Calculated properties

In2PAs (space group P-4m2), at 2 GPa | rSCAN | lowest zone-center optical phonon frequency (negative if imaginary): 51.05 cm⁻¹